First-principles data

GGA-PBEsol predicts that Sr2ZrTiO6 (space group Fm-3m) has a frequency of the lowest Γ-point optical mode (negative values denote imaginary frequencies) of -143.4 cm⁻¹, an average ε$_{∞}$ of 5.350, a static refractive index n(0) averaged over directions of 2.313 and an optical birefringence (extraordinary minus ordinary) of 0.000.
rev-vdW-DF2 predicts that SnGeSb$_{2}$Te$_{5}$ (space group No. 160) ((0001) in-plane biaxial strain of -1.2%) has a total energy per atom referenced to zero strain of 2.048 meV per atom and a mean in-plane stress (negative in compression) of -0.859 GPa.